DFT results

Mo(110)-(2×1)-O (0.5 ML, threefold hollow sites), reaction Ru(dmbd)(CO)3 → Ru(dmbd)(CO)2* + CO* (Ru(dmbd)(CO)3 = tricarbonyl(2,3-dimethylbutadiene)ruthenium), 1.12 nm² supercell by RPBE//r²SCAN+rVV10 (remark: r2SCAN+rVV10 missed its lab check on barriers) -> ΔE‡ relative to the separated reactants 0.89 eV
1 ML H(fcc)/Ru(0001), O atom (in HO4Ru; bonded to Ru, and to 3 Ru of the surface) of reacted RuO4 (turned into HO4Ru (with H from the slab, on Ru)), surface concentration Γ = 0.99 nm⁻² by r²SCAN ΔSCF on r²SCAN+rVV10 geometries (remark: not checked against measurements; other products may be lower) -> ΔE_B(O 1s) relative to Ru-bonded O in RuO4 gas with the surface's pre-adsorption work function added -3.54 eV, initial-state contribution to the O 1s core-level shift relative to O bonded to Ru in gas-phase RuO4, with the work function of the adsorbate-free surface added -0.44 eV, core-hole screening part of the O 1s CLS relative to O bonded to Ru in an isolated RuO4 molecule, with the pre-adsorption surface work function added to the binding energy -3.10 eV